Simulation summary

N2 on the (001) face of fluorinated monoclinic HfO2 with 7.6 bridging F/nm², adsorbed as the whole molecule, 0.95 per square nanometre | r²SCAN+rVV10 (remark: not checked against measurements; one of several forms of this termination; the surface is metastable, as it has a lower form) | binding energy to the surface (negative if bound) -0.41 eV
4H-carborundum, F_i-F_C pair, 4H polytype, charge +1, spin 1/2, on the quasi-cubic site of C, about C1 symmetry, nucleus: Si with 1 F at 1.76 Å and 3 C at 1.83 to 1.85 Å, 3.64 Å from the atom with the most spin | HSE06 (remark: probably depends on the cell's size) | Voronoi spin population of the atom 0.084 electrons | spin-up minus spin-down s occupation in the atom's PAW sphere 0.003 electrons | p-projected spin magnetization within the atom's PAW sphere 0.038 electrons | d-orbital spin population in the atom's PAW sphere 0.002 electrons
TiN(001)/a-HfO2/TiN(001) stack with 5.2 extra O atoms per nm², O atom (bonded to 2 Hf at 2.05 to 2.07 Å and 1 Ti at 2.13 Å; 2.4 Å from the defect's centre; 2.1 Å into the amorphous HfO2 from the electrode's outer plane) at interstitial O (1.5 Å into the amorphous HfO2 from the electrode's outer plane) in a stack | LAK ΔSCF on r²SCAN geometries (remark: atoms' shifts narrowly missed their lab check; one small model of the interface; the stack has a lower, rebuilt form; includes a wider rearrangement of the stack; atoms move off their sites; the shift's zero is unsure by a few tenths of an eV) | O 1s CLS vs. the mean BE 3–5.5 Å from the metal in defect-free a-HfO2 -0.49 eV
graphite cut parallel to the (0001) plane, one impact of a neutral 5 eV Ar atom, polar angle of incidence 45°, impact parameters of 1.90 Å and 0.92 Å with respect to two first-layer C atoms, surface temperature 0 K | r²SCAN molecular dynamics (remark: the total energy wasn't well conserved; one trajectory, not a mean) | final kinetic energy Ek of the atoms left behind after a 224 fs simulation 1.42 eV | increase in potential energy at the end of the 224 fs run 0.50 eV | energy dissipated by the damping representing the surrounding solid by the end of the 224 fs run 0.50 eV
H-saturated Si(100)-2×1 (two H per dimer, one on each Si), band of the rock of CH3 bonded to N (the 3rd highest in wavenumber of 3 such; 4 modes per cell) at the reacting site after the step Si-H* + HfCp(NMe2)3 → Si-Hf(C5H5)(NMe2)2* + HNMe2, cell covering 1.2 square nanometres | r²SCAN+rVV10 (remark: the product may have lower forms) | harmonic wavenumber of the lowest mode in the band 1072 cm⁻¹ | harmonic wavenumber of the highest mode in the band 1091 cm⁻¹
Ru_5 cluster on the clean Ta-terminated θ-TaN(0001) surface, prior to any reaction with the substrate | RPBE (remark: the same calculation in r2SCAN+rVV10 missed its lab check; a larger cell may hold a lower, longer shape) | energy of the heaped or upright form less the flat-lying form 2.99 eV
[SnCl2(H2O)4]2+ in water, oct., spin mult. 1 | B3LYP-D4/C-PCM with 12 explicit outer waters | ⟨d(Sn–Cl)⟩ 2.391 Å | mean Sn–O(aqua) distance 2.135 Å | number of H-bonds donated to outer-shell waters 8 | H-bond count with outer waters (solute as acceptor) 0.00
the gas-phase reaction SnH2F2 → SnH2F + F | r²SCAN-D4//PBE0-D3(BJ) | bond dissociation enthalpy, ΔH_298 487.9 kJ/mol
CoSi (space group P213), free-standing 0.78 nm diameter [100] nanowire, 20 atoms per repeat, as Co10Si10 | RPBE on rescaled r²SCAN geometries (remark: not checked against measurements) | energy ΔE above the bulk crystalline phase (T = 0 K) 0.686 eV per atom | energy relative to bulk, normalised to the nominal surface area (T = 0 K) 1.98 J m⁻²
CH3C(O)O on the (0001) surface of ruthenium | optB88-vdW//rev-vdW-DF2 (remark: the same calculation in rev-vdW-DF2 missed its lab check) | formation energy (gas-phase references: CH4, H2O, H2) 0.81 eV
polar o-phase of HfO2 (Pca2_1) with Sn substituting 6.25% of the cations and 1.56% of the O sites left vacant without charge compensation, fully relaxed, one Hf30Sn2O63 special quasirandom structure (SQS), single-domain, x_1 along the long axis and x_3 along P, with P referenced to fluorite | HSE06 (remark: not checked against measurements) | piezoelectric charge coefficient (d33) -1.7 pm/V | piezoelectric charge coefficient (d31) -6.3 pm/V | piezoelectric charge coefficient (d32) -1.7 pm/V | piezoelectric charge coefficient (d15) -5.3 pm/V | piezoelectric charge coefficient (d24) 5.1 pm/V | d33,f of a substrate-clamped film along the c axis -3.50 pm/V
wolfram (space group Im-3m, No. 229), [221] tensile deformation with full transverse and shear relaxation | r2SCAN | true tensile stress at 30% strain 42.9 GPa
Cu self-diffusion along the coincidence interface of Cu(111) with Al-terminated α-Al2O3(0001), coincidence-site match of 13:4 surface cells, θ = 13.9°, Al2O3 strain -4.2%, -4.2% | RPBE (remark: the same calculation in r2SCAN missed its lab check; an idealized interface; metastable, as the host can rebuild around the defect; the cell's two interfaces act on each other across the thin layer) | formation energy of the Cu self-interstitial atom (SIA) 0.55 eV
free-standing ZrO2 slab (parent phase: polar orthorhombic Pca21, orientation: (110), cation layers: 8), polar axis along c, 1 NH3 adsorbed on each surface per 37 Å² cell | r²SCAN+rVV10 (remark: the same calculation in HSE06 missed its lab check; sensitive to the arrangement of H; the k-mesh can miss a band edge) | ionization energy from the bulk VBM averaged over both surfaces 6.12 eV
indium monophosphide, point defect H_i, ground-state configuration in each charge state | HSE06 | defect level E(+1/-1) − Ev, hydrostatic strain with ΔV/V₀ = -1.5% 1.275 eV | charge transition level ε(+1/-1) relative to the VBM at -2% biaxial strain in the (001) plane, most favorable defect orientation 1.201 eV | Fermi level above EV at which the stable charge state changes between +1 and -1, for the lowest-energy defect orientation at -1% strain under uniaxial stress along [110] 1.255 eV
a-HfO2/a-In2O3 interface with a nearby oxygen vacancy, 0.3 Å into the amorphous In2O3 from interface 2, total charge 0, reaction: the O vacancy + H2 → 2 H on its cations | HSE06 (remark: one path at one site in one model; not checked against measurements) | reverse barrier 0.89 eV
InN (space group P63mc), slip by 1/3[-12-10] on (10-10), between atomic planes 2.05 Å apart, with 10×10²⁰ free electrons per cm³ | r2SCAN | magnitude of the slip vector 3.548 Å
transformation of SiH2(CH3)(SiH2OH) plus H2O2 into SiH2(CH3)(OSiH2OH) plus H2O under aqueous conditions, undissociated solutes at 1 mol L⁻¹ in pure water, no explicit solvent molecules | LC-ωPBE-D3(BJ)/SMD//B3LYP-D4 (remark: checked against only a few measurements) | Gibbs free energy of reaction at 25 °C -537.9 kJ/mol
polar orthorhombic (Pca21) HfO2 with Ce on 18.8% of the cation sites, unstressed, one Hf26Ce6O64 SQS, uniform polarization inversion, SA-type oxygen displacement across the cation planes, Pbcm structure on the path | r²SCAN+rVV10 (remark: this method missed its lab check; real films switch at far lower fields) | intrinsic coercive field for forward switching, from the steepest slope of the energy path 15.2 MV/cm | homogeneous-switching coercive field from the path's steepest slope, backward 14.6 MV/cm
Al(N(CH3)2)(acac) adsorbed on Al/Ir-terminated IrAl(110), acac: acetylacetonate | RPBE//rev-vdW-DF2 (remark: the same calculation in rev-vdW-DF2 missed its lab check) | formation energy w.r.t. Al(s) + CH4(g) + H2O(g) + NH3(g) + H2(g) 5.41 eV
bare Cu(111) slab, reaction HfCp(NMe2)3 → Hf(C5H5)(NMe2)2* + NMe2* (HfCp(NMe2)3 = (cyclopentadienyl)tris(dimethylamido)hafnium) at a full inhibitor layer of 1,3-dimethylimidazol-2-ylidene (bound by IMe → C5H7N2* + ½ H2; 3.4 per nm²), less one molecule per cell,, 1.48 nm² surface unit cell, gas-phase pressure of 10 Pa | transition-state theory on optB88-vdW//r²SCAN+rVV10 (remark: not checked against measurements; the inhibitors move aside, over an unknown barrier; with estimated vibrations) | log10 of the forward rate constant from the adsorbed state (s⁻¹) at 250 °C -18.6
titanium disilicide (space group Fddd, No. 70), point defect Nb_Si, Δμi ≤ 0 and vacancy E_f ≥ 0 as the only bounds on the rich limits, no limits from other compounds | RPBE on r²SCAN geometries (remark: not checked against measurements) | heat of solution of bulk niobium at the Ti-rich limit 0.64 eV | heat of solution of bulk niobium at the Si-rich limit 1.41 eV
homonuclear pair of neutral lithium atoms in isolation, lowest electronic state found, head-on collision, vs. center-of-mass energy | scalar-relativistic PBE0 (remark: not checked against measurements) | turning-point distance for a collision energy of 1 eV 1.657 Å | turning-point distance for a collision energy of 3 eV 1.320 Å | turning-point distance for a collision energy of 10 eV 0.855 Å | turning-point distance for a collision energy of 30 eV 0.594 Å | turning-point distance for a collision energy of 100 eV 0.3658 Å | turning-point distance for a collision energy of 300 eV 0.1962 Å
wurtzite Zn0.67Mg0.33O with 4.17% Sr on the cation sublattice, relaxed lattice parameters and positions (zero stress), one Zn30Mg16Sr2O48 SQS, no configurational averaging | r²SCAN+rVV10 | mass density ρ 4.749 g/cm³ | effective polar phonon wavenumber perpendicular to c 432 cm⁻¹ | effective polar phonon frequency parallel to c 393 cm⁻¹